{"compound": "Ba2CuAuO4", "space_group": "#12", "method": "PBEsol", "D_calc [g/cm^3]": 7.387, "mean distance to the closest neighbouring atom [Å]": 2.104, "cell length a [Å]": 7.303, "cell parameter along the b axis [Å]": 9.666, "lattice parameter c [Å]": 3.816, "interaxial angle β in the conventional cell [degrees]": 90.28}
{"compound": "Co4Al3Si", "space_group": "Im-3m", "method": "r2SCAN", "D_calc [g/cm^3]": 6.476, "mean distance to the closest neighbouring atom [Å]": 2.430, "cell length a [Å]": 5.612, "average bond length from Si to its 8 closest atoms [Å]": 2.430, "average bond length from Al to its 8 closest atoms [Å]": 2.430}
{"compound": "RbBiS2", "space_group": "#160", "method": "r2SCAN", "D_calc [g/cm^3]": 5.137, "mean distance to the closest neighbouring atom [Å]": 2.972, "cell length a [Å]": 4.138, "lattice parameter c [Å]": 23.45, "average of the 6 shortest interatomic distances from the Rb site [Å]": 3.342}
{"compound": "magnesium metastannate", "space_group": "#62", "method": "r2SCAN", "D_calc [g/cm^3]": 5.782, "mean distance to the closest neighbouring atom [Å]": 2.038, "cell length a [Å]": 5.398, "cell parameter along the b axis [Å]": 7.730, "lattice parameter c [Å]": 5.259, "average of the 6 shortest interatomic distances from the Sn site [Å]": 2.064}
{"compound": "In4SbBi3", "space_group": "P-43m", "method": "r2SCAN", "D_calc [g/cm^3]": 6.650, "mean distance to the closest neighbouring atom [Å]": 2.884, "cell length a [Å]": 6.707, "average of the 4 shortest interatomic distances from the Sb site [Å]": 2.864}
{"compound": "Ti2AuNiAl2", "space_group": "#187", "method": "r2SCAN", "D_calc [g/cm^3]": 7.437, "mean distance to the closest neighbouring atom [Å]": 2.547, "cell length a [Å]": 4.332, "lattice parameter c [Å]": 5.570, "average of the 11 shortest interatomic distances from the Au site [Å]": 2.769}
{"compound": "VIrO4", "space_group": "Cmmm", "method": "r2SCAN", "D_calc [g/cm^3]": 8.299, "mean distance to the closest neighbouring atom [Å]": 1.931, "cell length a [Å]": 6.350, "cell parameter along the b axis [Å]": 6.350, "lattice parameter c [Å]": 3.048, "average of the 6 shortest interatomic distances from the V site [Å]": 1.934}
{"compound": "PbGe3", "space_group": "#63", "method": "r2SCAN", "D_calc [g/cm^3]": 6.497, "mean distance to the closest neighbouring atom [Å]": 2.519, "cell length a [Å]": 8.501, "cell parameter along the b axis [Å]": 12.11, "lattice parameter c [Å]": 4.222, "average of the 4 shortest interatomic distances from the Pb site [Å]": 2.720}
{"compound": "Ca2PdAu", "space_group": "Fm-3m", "system": "+0.5% biaxial strain in the (110) plane", "method": "r2SCAN", "D_calc [g/cm^3]": 7.029, "mean distance to the closest neighbouring atom [Å]": 3.077, "shortest Ca nearest-neighbour distance [Å]": 3.076, "longest Ca–X distance (X = first-shell neighbor) [Å]": 3.098, "(110) out-of-plane strain [%]": -0.454}
{"compound": "K2Li4BiSb", "space_group": "#25", "method": "HSE06", "D_calc [g/cm^3]": 3.205, "mean distance to the closest neighbouring atom [Å]": 2.976, "cell length a [Å]": 4.803, "cell parameter along the b axis [Å]": 7.137, "lattice parameter c [Å]": 6.600, "average of the 6 shortest interatomic distances from the Bi site [Å]": 2.849}
{"compound": "ZrHfNbN3", "space_group": "#156", "method": "r2SCAN", "D_calc [g/cm^3]": 9.774, "mean distance to the closest neighbouring atom [Å]": 2.232, "cell length a [Å]": 3.194, "lattice parameter c [Å]": 7.781, "average of the 6 shortest interatomic distances from the Hf site [Å]": 2.236}
{"compound": "NaVI3", "space_group": "#194", "method": "HSE06", "remark": "not the ground state", "D_calc [g/cm^3]": 3.980, "mean distance to the closest neighbouring atom [Å]": 3.073, "cell length a [Å]": 7.940, "lattice parameter c [Å]": 6.950, "average of the 12 shortest interatomic distances from the Na site [Å]": 4.076}
{"compound": "In4GaAl3P8", "space_group": "#119", "method": "r2SCAN", "D_calc [g/cm^3]": 3.879, "mean distance to the closest neighbouring atom [Å]": 2.426, "cell length a [Å]": 8.025, "lattice parameter c [Å]": 11.40, "average of the 4 shortest interatomic distances from the P site [Å]": 2.463}
{"compound": "Cd3Hg2SeTe4", "space_group": "#119", "method": "r2SCAN", "D_calc [g/cm^3]": 6.461, "mean distance to the closest neighbouring atom [Å]": 2.798, "cell length a [Å]": 4.606, "lattice parameter c [Å]": 32.17, "average of the 4 shortest interatomic distances from the Hg site [Å]": 2.775}
{"compound": "BeMgCd2Se4", "space_group": "#111", "method": "r2SCAN", "D_calc [g/cm^3]": 4.791, "mean distance to the closest neighbouring atom [Å]": 2.409, "cell length a [Å]": 5.840, "lattice parameter c [Å]": 5.833, "average bond length from Se to its 4 closest atoms [Å]": 2.536}
{"compound": "CaBi2ZrO6", "space_group": "#148", "method": "PBEsol", "D_calc [g/cm^3]": 7.101, "mean distance to the closest neighbouring atom [Å]": 2.176, "cell length a [Å]": 6.017, "lattice parameter c [Å]": 14.44, "average of the 3 shortest interatomic distances from the Bi site [Å]": 2.341}